Task: estimate the r2SCAN result for Sr₂GeNbO₆ (Fm3̄m, no. 225) (non-spin-polarized).
Answer: D_calc 6.01 g cm⁻³, E_coh per atom 5.81 eV atom⁻¹ and density of states at the Fermi energy 0.597 per eV per atom

Task: estimate the PBEsol result for Cs3CuWSeS4 (P21/m).
Answer: shear modulus 4 GPa and tensile modulus 11 GPa

Q: What does r²SCAN+rVV10 give for NbBa₂As₃ (Pnma, no. 62)?
A: The bulk elastic modulus is 43 GPa.

Task: estimate the r2SCAN result for CoFe₄P₄ (Cm, no. 8).
Answer: shear modulus 75 GPa and tensile modulus 188 GPa